Computed values

- Ba3ZnO [Pnma], (100) surface plane: r2SCAN adsorption energy of intact NH3 (r²SCAN) -0.55 eV
- Sc5As3Se2 [P-3m1], (10-12) surface plane: r2SCAN adsorption energy of intact NH3 (r²SCAN) -1.19 eV
- Li4SrO [P4/nmm], (001) surface plane: r2SCAN adsorption energy of intact NH3 (r²SCAN) -0.52 eV
- Fe4AlSi3 [R3], (10-11) surface plane: r2SCAN adsorption energy of intact NH3 (r²SCAN) -0.90 eV
- Th3As3Te [R3c], (02-21) surface plane: r2SCAN adsorption energy of intact NH3 (r²SCAN) -1.16 eV
- Hf2NbMo2C4H [C2/m], (010) surface plane: r2SCAN adsorption energy of intact NH3 (r²SCAN) -1.02 eV
- BeAlVO4 [P4122], (110) surface plane: r2SCAN adsorption energy of intact NH3 (r²SCAN) -1.45 eV
- Fe14CoAl [Cmmm], (001) surface: r2SCAN adsorption energy of intact NH3 (r²SCAN) -0.63 eV
- chi-WCo3, (0001) surface plane: r2SCAN adsorption energy of intact NH3 (r²SCAN) -1.09 eV
- NaY14Ga3S12 [Cm], (301) surface plane: r2SCAN adsorption energy of intact NH3 (r²SCAN) -0.99 eV
- UCr4C4 [I4/m], (130) surface plane: r2SCAN adsorption energy of intact NH3 (r²SCAN) -1.03 eV
- CrB-type TaB, (010) surface plane: r2SCAN adsorption energy of intact NH3 (r²SCAN) -1.35 eV
- Y2HfN3 [P-3m1], (10-12) surface plane: r2SCAN adsorption energy of intact NH3 (r²SCAN) -0.73 eV
- TiV2O4 [Cmmm], (010) surface plane: r2SCAN adsorption energy of intact NH3 (r²SCAN) -1.37 eV
- Dy3Ni13B2 [P6/mmm], (0001) surface plane: r2SCAN adsorption energy of intact NH3 (r²SCAN) -0.84 eV
- DyCo2Ga [Pmma], (001) surface plane: r2SCAN adsorption energy of intact NH3 (r²SCAN) -0.98 eV
- Ca2HgAl [Fm-3m], (110) surface plane: r2SCAN adsorption energy of intact NH3 (r²SCAN) -0.78 eV
- ScTiCN [P4/mmm], (001) surface: r2SCAN adsorption energy of intact NH3 (r²SCAN) -0.52 eV
- HfTiCN [R-3m], (01-18) surface: r2SCAN adsorption energy of intact NH3 (r²SCAN) -0.93 eV
- HfNi14Al [P4/mmm], (101) surface plane: r2SCAN adsorption energy of intact NH3 (r²SCAN) -1.34 eV
- CaTaN2 [R-3m], (10-14) surface plane: r2SCAN adsorption energy of intact NH3 (r²SCAN) -0.60 eV
- CeCoSn2 [P21/m], (111) surface plane: r2SCAN adsorption energy of intact NH3 (r²SCAN) -0.98 eV
- K2Ba9Sn3O4 [Cmmm], (010) surface plane: r2SCAN adsorption energy of intact NH3 (r²SCAN) -0.67 eV
- YNi4Si [Cmmm], (110) surface plane: r2SCAN adsorption energy of intact NH3 (r²SCAN) -0.94 eV
- Ba5As3 [P63/mcm], (0001) surface plane: r2SCAN adsorption energy of intact NH3 (r²SCAN) -0.59 eV
- ordered Sr2Ge0.5Si0.5 [P4/mmm], (101) surface plane: r2SCAN adsorption energy of intact NH3 (r²SCAN) -0.68 eV
- Ba6ZnSnO2 [Amm2], (011) surface plane: r2SCAN adsorption energy of intact NH3 (r²SCAN) -0.65 eV
- La22YThOTe46 [P1], (001) surface plane: r2SCAN adsorption energy of intact NH3 (r²SCAN) -1.16 eV
- UAu2Al2 [P4/nmm], (112) surface: r2SCAN adsorption energy of intact NH3 (r²SCAN) -1.14 eV
- ordered LiGa0.5Al0.5Ge [P-4m2], (112) surface plane: r2SCAN adsorption energy of intact NH3 (r²SCAN) -0.96 eV
- BaCuSi [P213], (201) surface: r2SCAN adsorption energy of intact NH3 (r²SCAN) -0.74 eV
- ThAu2AlSi [P4/nmm], (103) surface plane: r2SCAN adsorption energy of intact NH3 (r²SCAN) -1.13 eV